Computed values

According to PBE+D3(BJ), tin on the gallium site (Sn_Ga) (next to 1 Ga and 3 Te) in ordered In₀.₂₅Ga₀.₇₅Te₀.₅Se₀.₅ (space group P3m1) (1 of 12 replaced) has a unit-cell edge length a of 4.011 Å, a c lattice constant of 16.33 Å, a mean distance between the dopant and its 4 nearest neighbours of 2.783 Å and a per-atom volume change ΔV/V0 of 1.275 %.
According to DFT (r2SCAN), wurtzite AlSb (space group P63mc) has a unit-cell edge length a of 4.359 Å, a c lattice constant of 7.184 Å, a crystal density of 4.179 g/cm3, an average nearest-neighbor distance ⟨dNN⟩ of 2.675 Å and a minimum interatomic distance of 2.675 Å. In experiments on AlSb (cubic, F-43m), the density is 4.26 g/cm³ (298 K).
At the r²SCAN+D3(BJ) level, selenium on the chlorine site (Se_Cl) in α-BeCl₂ (space group Ibam) (25% Se doping) shows a unit-cell edge length a of 5.031 Å, a unit cell dimension b of 10.12 Å, a c lattice constant of 5.263 Å, a mean distance between the dopant and its 2 nearest neighbours of 2.207 Å and a per-atom volume change ΔV/V0 of 2.837 %.
According to r²SCAN+rVV10, MgSn₄GeO₆ (space group Pmm2) has a unit-cell edge length a of 3.798 Å, a unit cell dimension b of 11.10 Å and a c lattice constant of 4.711 Å.
At the DFT (PBEsol) level, bismuth on the selenium site (Bi_Se) in GeSb₂Se₂Te₂ (space group R3̄m) (1 of 8 replaced) shows a unit-cell edge length a of 4.099 Å, a c lattice constant of 38.51 Å, a mean distance between the dopant and its 6 nearest neighbours of 3.027 Å and a per-atom volume change ΔV/V0 of 1.429 %.
According to DFT (PBEsol), Cu2ZnSiSe4 (space group I-4) has a unit-cell edge length a of 5.527 Å and a c lattice constant of 10.90 Å.
At the DFT (r2SCAN) level, boron on the nitrogen site (B_N) (site 3 of 3) in Ti₅ZrN₆ (space group P3̄m1) (5.56% B doping) shows a unit-cell edge length a of 3.052 Å, a c lattice constant of 14.96 Å, a mean distance between the dopant and its 6 nearest neighbours of 2.198 Å and a per-atom volume change ΔV/V0 of 1.059 %.
According to DFT (PBEsol), Ge₂SiN₄ (space group Pm) has a unit-cell edge length a of 7.907 Å, a unit cell dimension b of 3.024 Å, a c lattice constant of 7.913 Å, a crystal density of 4.647 g/cm3, an average nearest-neighbor distance ⟨dNN⟩ of 1.786 Å and a conventional unit-cell parameter β of 120.0 deg.
According to DFT (PBEsol), Cd2Zn3SeTe4 (space group Cm) has a unit-cell edge length a of 7.534 Å, a unit cell dimension b of 4.350 Å and a c lattice constant of 18.01 Å.
According to DFT (PBEsol), wurtzite AlP (space group P63mc) has a unit-cell edge length a of 3.864 Å and a c lattice constant of 6.334 Å.
According to DFT (PBE), Fe₄Co₃Ni (space group P4/mmm) has a unit-cell edge length a of 2.858 Å and a c lattice constant of 11.27 Å.
According to DFT-LDA, zinc on the gold site (Zn_Au) in AuCuO (space group Cmme) (1 of 8 replaced) (remark: doubtful) has a unit-cell edge length a of 5.716 Å, a unit cell dimension b of 7.124 Å, a c lattice constant of 4.198 Å and a per-atom volume change ΔV/V0 of -2.158 %.
According to DFT (PBE), Ge3Si (space group R3m) has a unit-cell edge length a of 4.013 Å and a c lattice constant of 19.66 Å.
At the DFT (PBEsol) level, silicon on the gallium site (Si_Ga) in Nb₃Ga₂ (space group P4/mbm) (12.5% Si doping) shows a unit-cell edge length a of 6.850 Å, a c lattice constant of 3.481 Å, a mean distance between the dopant and its 9 nearest neighbours of 2.627 Å and a per-atom volume change ΔV/V0 of -0.642 %.
At the DFT (PBEsol) level, In₃As₂P (space group Cmc2₁) shows a unit-cell edge length a of 12.73 Å, a unit cell dimension b of 7.350 Å, a c lattice constant of 6.980 Å, a crystal density of 5.341 g/cm3, an average nearest-neighbor distance ⟨dNN⟩ of 2.576 Å and a mean P–neighbor distance (4 nearest neighbors) of 2.551 Å.
At the DFT (PBE) level, Ga substituting for Al (4-fold site) in θ-Al2O3 (space group C2/m) (1 in 12) shows a unit-cell edge length a of 11.97 Å, a unit cell dimension b of 2.949 Å, a c lattice constant of 5.689 Å, a mean distance between the dopant and its 4 nearest neighbours of 1.854 Å and a per-atom volume change ΔV/V0 of 0.942 %.
At the DFT-LDA level, nitrogen on the oxygen site (N_O) in cubic ZrOS (12.5% N doping) shows a unit-cell edge length a of 5.646 Å, a mean distance between the dopant and its 3 nearest neighbours of 2.046 Å and a per-atom volume change ΔV/V0 of 0.126 %.
At the DFT (PBEsol) level, GeSi₂ (space group P3̄m1) (-1.2% biaxial epitaxial strain on (0001), i.e. {111} referred to the cubic parent cell) shows a unit-cell edge length a of 3.854 Å and a c lattice constant of 9.580 Å.
At the DFT (PBE) level, sodium on the magnesium site (Na_Mg) in Rb₂Mg₂SbBi (space group P4mm) (1 of 8 replaced) shows a unit-cell edge length a of 4.998 Å, a c lattice constant of 8.735 Å, a mean distance between the dopant and its 4 nearest neighbours of 3.113 Å and a per-atom volume change ΔV/V0 of 1.299 %.
According to DFT (r2SCAN), nitrogen on the oxygen site (N_O) (next to 1 Hf and 2 Zr) in ordered Hf₀.₂₅Zr₀.₅Ti₀.₂₅O₂ (space group C222) (4.17% N doping) has a unit-cell edge length a of 5.588 Å, a unit cell dimension b of 10.41 Å, a c lattice constant of 5.598 Å, a mean distance between the dopant and its 3 nearest neighbours of 2.130 Å and a per-atom volume change ΔV/V0 of 0.512 %.
At the DFT (PBEsol) level, antimony on the silicon site (Sb_Si) (next to 4 Ni, 1 Pd, 1 Pt and 4 Si) in PtPd₂NiSi₄ (space group P4mm) (biaxial ε∥ = -2.4% on (001), 12.5% Sb) shows a unit-cell edge length a of 3.232 Å, a c lattice constant of 10.33 Å, a mean distance between the dopant and its 10 nearest neighbours of 2.642 Å and a per-atom volume change ΔV/V0 of 3.102 %.
At the DFT-LDA level, calcium on the lanthanum site (Ca_La) in LaPd₂Sb₂ (space group P4/nmm) (1 of 6 replaced) shows a unit-cell edge length a of 4.593 Å, a c lattice constant of 10.35 Å, a mean distance between the dopant and its 18 nearest neighbours of 3.528 Å and a per-atom volume change ΔV/V0 of -0.153 %.
According to DFT (PBEsol), gallium on the tin site (Ga_Sn) (site 3 of 3) in ordered FeSn₀.₅Ge₀.₅ (space group P6̄m2) (11.1% Ga doping) has a unit-cell edge length a of 4.979 Å, a c lattice constant of 8.643 Å, a mean distance between the dopant and its 9 nearest neighbours of 2.602 Å and a per-atom volume change ΔV/V0 of -1.129 %.
According to DFT (PBEsol), a 2D sheet of ordered In₀.₅Ga₀.₅Se has a unit-cell edge length a of 3.862 Å, a unit cell dimension b of 20.12 Å, an average nearest-neighbor distance ⟨dNN⟩ of 2.521 Å, a height difference Δz between the highest and lowest atoms of 5.277 Å and a mean Ga–neighbor distance (4 nearest neighbors) of 2.491 Å.